First-principles data

The reaction MgCl2* + NMe3(g) → MgCl2(NMe3)* at a top Mg atom (originally bonded to 5 O) on (100)-oriented MgO with a clean surface (1.41 nm² cell) was studied in r2SCAN+rVV10 (remark: not checked against measurements; a state may be metastable), where its reaction energy of the ligand's uptake equals -0.80 eV.
Within HSE06-D3//r2SCAN+rVV10, ZnEt2 adsorbed on GaAs(100)-(2×2), ending in As dimers with one H each (coverage 0.78 per nm², intact) (remark: not checked against measurements) is found to have an adsorption energy (negative if bound) of -0.88 eV.
the gas-phase dissociation CrCp(CO)(NO) → Cr(CO)(NO) + Cp was studied in PBE0-D3(BJ)//ωB97X-D3(BJ) (remark: not checked against measurements), where its bond dissociation energy at 0 K equals 3.60 eV.
Within TASK, LiIr3 (space group Imm2) (remark: not checked against measurements) is found to have a ballistic conductance per area (across the (111) plane) of 1.10 ×10¹⁵ S/m² and a ballistic conductance per area (mean over all planes) of 0.972 ×10¹⁵ S/m².
Within r2SCAN ΔSCF on r2SCAN+rVV10 geometries, a Cu atom (in C5H12CuNO; bonded to O and N, and to 2 O of the surface) of the adsorbed product of the step O-H* + Cu(dmap)2 → O-Cu(dmap)* + Hdmap (dmap = 1-dimethylamino-2-propoxo) on (101) face of alpha-cristobalite SiO2 carrying 4.9 hydroxyls per square nanometre as single silanols (coverage 0.61 per nm²) (remark: its lab check passed, but had no case like this; its calibration, in a metal, may not carry over; the product may have lower forms; about the mean of a spin-split line; less sure for a transition metal in a compound) is found to have a core-level Cu 2p3/2 binding energy (from the vacuum level of the adsorbate-free surface, calibrated to one measured line) of 939.79 eV.
Within RPBE//rev-vdW-DF2, the reaction MoCl4* → MoCl3* + Cl* on Si-terminated tetragonal MoSi2(112) precovered with 16.9 Si per nm² (1.24 nm² cell) (remark: the layer has a lower arrangement that the search missed; the surface itself rearranges; counts from the reactant's rearranged layer; the barrier may be too low, as DFT didn't follow the whole path) is found to have an energy of the transition state relative to the gas-phase reactant of -0.83 eV.
The etch step Cl2(g) → 2 Cl (each on 1 Cu), with the surface's Cu-Cu formed, and Cu-Cu and Cu-Cu parted (Cl2 breaking its Cl-Cl bond) on (111) face of Cu2O with no preadsorbed species (1.24 nm² cell) was studied in RPBE//r2SCAN+rVV10 (remark: not checked against measurements; the surface is metastable, as it has a lower form), where its reaction energy (from the separated reactants to the product) equals -3.12 eV.
Within r2SCAN+rVV10, the reaction Si-H + HBr → Si-Br + H2 of one molecule with one Si-H bond in silicon (amorphous, hydrogenated, 10 at.% H, cell formula H12Si108) (at one 1.49 Å bond picked for a low transition state, with the attacked Si bonded to H at 1.49, Si at 2.32, Si at 2.32 and Si at 2.35 Å, and the leaving H to 1 Si) (remark: a learned potential made the glass; other bonds change too; some cells of the glass have a lower form; the highest of 3 saddles; a higher saddle may lie on the way) is found to have a zero-point correction to the transition-state energy (relative to the free gas and the empty glass) of -0.01 eV.
Within DFT (r2SCAN), an In atom (bonded to 6 O; 3.06 Å from the defect) at interstitial H (charge +1; as a hydroxyl; nearest metals Ga at 2.5 Å, Zn at 2.6 Å, Zn at 2.8 Å, In at 2.9 Å and In at 2.9 Å) in amorphous In-Ga-Zn oxide (In:Ga:Zn = 2:3:1) (remark: such values missed their lab check, which had only other elements; a learned potential made the glass) is found to have a quadrupole coupling C_Q of ¹¹⁵In of 258 MHz and a field-gradient asymmetry η of 0.81.
Os on the Ru site in ruthenium aluminide (RuAl) (space group Pm-3m) was studied in PBEsol on r2SCAN geometries (remark: not checked against measurements), where its solution energy (against bulk Os and bulk Ru) equals 0.56 eV.
Within PBEsol on HSE06 geometries, Be on the Ga site adjacent to Fe on the Ga site in hexagonal gallium(III) nitride (charge -1, spin 5/2, about C1 symmetry, nucleus: N with 3 Ga at 1.94 to 1.95 Å and 1 Fe at 1.98 Å, 1.98 Å from the atom with the most spin) is found to have an isotropic ¹⁴N hyperfine coupling a of 4.60 MHz, an axial ¹⁴N hyperfine coupling b (A∥ = a + 2b) of 0.94 MHz, a quadrupole coupling eQVzz/h of ¹⁴N of -0.77 MHz and a net spin on the atom (in its Voronoi cell) of 0.195 electrons.
Within HSE06 ΔSCF on r2SCAN geometries, Sn on the In site adjacent to a P vacancy defect in ZB indium(III) phosphide (charge 0, atom: P with 3 In at 2.56 to 2.57 Å and 1 Sn at 2.64 Å, 2.6 Å from the defect) (remark: such values missed their lab check, which had only other elements; one k-point can split like atoms by about 0.3 eV) is found to have a core-level P 2p binding-energy shift (relative to the perfect crystal) of -0.05 eV.
Within rev-vdW-DF2, HCOOH* → CHOH* + O* on Rh(111) already carrying 9.9 × 10¹⁴ F adatoms/cm² (1.01 nm² cell) (remark: this method missed its lab check on clean surfaces' barriers; the barrier may be too high, as the path starts above the reactants' lowest state; only an estimate, as no saddle converged) is found to have an activation barrier from the adsorbed reactant of 2.65 eV, a reverse activation barrier from the separately adsorbed products of 1.73 eV and an energy of the transition state relative to the gas-phase reactant of 1.21 eV.
Within ωB97X-D3(BJ), gaseous SeCl(NiPr2) (name: chloro(diisopropylamido)selenium) is found to have a Se-Cl distance of 2.225 Å, a Se-N distance of 1.760 Å and a Cl-Se-N angle of 105 degrees.
An added F atom (bonded to 1 Zr at 2.08 Å and 1 Hf at 2.09 Å with an angle of 113°; 0.3 Å into the orthorhombic Hf0.5Zr0.5O2 from the interface) at an O vacancy with added 2 F (charge +2; 0.3 Å into the orthorhombic Hf0.5Zr0.5O2 from the interface) in a stack of orthorhombic Hf0.5Zr0.5O2(100) slab supported on non-crystalline SiO2 was studied in hybrid DFT (HSE06) (remark: one small model of the interface; the alloy is an ordered stand-in; the defect has rebonded away from its first site), where its intrinsic-atomic-orbital (IAO) charge of F (ground state) equals -0.47 e.
Within DFT (r2SCAN), Y on the Si site in nickel disilicide (NiSi2) (space group Fm-3m) is found to have a Bader charge of Y of 1.52 e, a magnetic moment of Y of 0 μB, a relaxation volume of 16.9 Å³, a shortest Y-Ni distance of 2.53 Å and a shortest Y-Si distance of 2.79 Å.
the reaction Ta(NH2)Cp2* → Ta(NH2)(Cp)* + (Cp)* on N-terminated ε-TaN(10-11) was studied in rev-vdW-DF2, where its Ta-C distance in the transition state (breaking bond) equals 2.66 Å, its magnitude of the transition state's imaginary frequency (rigid slab) equals 88 cm-1, its net Bader charge on the adsorbate in the transition state equals -0.65 e and its zero-point correction to the forward barrier equals -0.04 eV.
O on N's site near the interface of Al2O3 on Al0.25Ga0.75N(0001) (3.6 Å into the Al0.25Ga0.75N from interface 1, the Ga face, (0001), of Al0.25Ga0.75N against Al2O3) was studied in DFT (r2SCAN) (remark: one site in one model; shallow levels aren't counted), where its stable charge across the gap of Al0.25Ga0.75N equals 1 e.
Cr on the Al site in rhombohedral lanthanum aluminum oxide (net spin 1 μB at charge +2 and 2 μB at charge +1) was studied in DFT (r2SCAN) (remark: this method missed its lab check), where its transition level above valence band (+2/+1) equals 0.28 eV and its transition level below conduction band (+2/+1) equals 4.11 eV.
An O atom (of a hydroxyl; neighbours Ga at 1.87 Å (which has 4 O), Zn at 2.16 Å (5 O); H at 0.971 Å; 0.97 Å from the defect) at interstitial H (charge -1; as a hydroxyl; nearest metals Ga at 2.3 Å, Zn at 2.6 Å, Zn at 2.7 Å, Ga at 2.7 Å and Ga at 3.4 Å) in amorphous Ga-Zn-O with Ga:Zn = 1:5 was studied in LAK ΔSCF on r2SCAN geometries (remark: a learned potential made the glass; metals trap two of the electrons, and in HSE06 such forms are almost never as stable as charge +1; without the cell's charged background, about 0.2 eV higher per unit of positive charge), where its core-level O 1s binding-energy shift (relative to its element's mean in the defect-free film) equals 1.16 eV.
N on the O site adjacent to Si on the Al site in alpha-aluminium oxide (charge +1, spin 1/2, about C1 symmetry, nucleus: N with 1 Si at 1.80 Å and 3 Al at 1.93 to 2.16 Å, part of the defect and with the most spin) was studied in hybrid DFT (HSE06), where its net p spin on the atom (in its PAW sphere) equals 0.530 electrons.
Within HSE06 on r2SCAN geometries, an H atom (neighbours Ga at 1.53 Å (which has 3 O); nearest O at 2.60 and 2.65 Å) at interstitial H (charge -1; as H on metal; nearest metals Ga at 1.5 Å, Zn at 2.3 Å, Ga at 3.1 Å, Ga at 3.2 Å and Ga at 3.2 Å) in amorphous In-Ga-Zn-O (In:Ga:Zn = 1:2:1) (remark: such values missed their lab check, which had only other elements; a learned potential made the glass; usually not the lowest form at this charge) is found to have a quadrupole coupling C_Q of ²H of 0.081 MHz and a field-gradient asymmetry η of 0.14.
Within PBE0-D3(BJ)/SMD//B3LYP-D4 with no outer waters, the aqueous conversion of [Y(C2H4O7P2)(H2O)4]⁻ (capped trigonal prismatic, singlet, ligand bound by 3 phosphoryl O, protonated at alcohol O) to [Y(C2H5O7P2)(OH)(H2O)4]⁻ (dodecahedral, singlet, ligand bound by 3 phosphoryl O, protonated at alcohol O and phosphoryl O) (balanced by liquid water; ligand, in any protonation state: 1-hydroxyethane-1,1-diphosphonate) (remark: not checked against measurements) is found to have a standard Gibbs energy change at 25 °C of 26.1 kJ/mol.
A Se vacancy defect adjacent to a Zn vacancy defect in sphalerite zinc(II) selenide (charge 0, atom: Zn with 3 Se at 2.37 to 2.39 Å, 3.0 Å from the defect) was studied in PBEsol ΔSCF on r2SCAN geometries (remark: such values missed their lab check, which had only other elements), where its core-level Zn 2p binding-energy shift (relative to the perfect crystal) equals 0.60 eV.